First-principles data

Se2SnZn (space group P6_3mc, no. 186) was studied in r2SCAN+rVV10, where its electron effective mass m* equals 0.29 m_0.
Ag2MnSe4Zr (space group Fmm2, no. 42) was studied in HSE06 (remark: doubtful), where its electron effective mass m* equals 0.93 m_0.
Within vdW-DF-C09, Ge5SSe3Te (space group R3m, no. 160) is found to have an electron effective mass m* of 0.29 m_0.
Within r2SCAN-L, MgTl2Se4 (space group P-42m) is found to have an electron effective mass m* of 0.09 m_0.
BiLaRb2S2Te2 (space group P2/m, no. 10) was studied in BLYP, where its electron effective mass m* equals 0.25 m_0.
N6NbTaZn4 (space group C2, no. 5) was studied in r²SCAN, where its electron effective mass m* equals 0.73 m_0.
YMoN3 (space group Ama2) was studied in PBEsol (remark: doubtful), where its electron effective mass m* equals 0.65 m_0.
GeSi4C5 (space group Imm2) was studied in AK13 (remark: doubtful), where its electron effective mass m* equals 0.33 m_0.
Within TM, Li2O3Ti (space group Imm2, no. 44) (remark: doubtful) is found to have an electron effective mass m* of 0.97 m_0.
ordered Mg0.75Cd0.25O (space group Pmm2, no. 25) was studied in TASK, where its electron effective mass m* equals 0.38 m_0.
Within PBEsol, SrSbAsO6 (space group P312) is found to have an electron effective mass m* of 0.42 m_0.
Cu2S3SeSiSr (space group P1, no. 1) was studied in PBEsol, where its electron effective mass m* equals 0.43 m_0.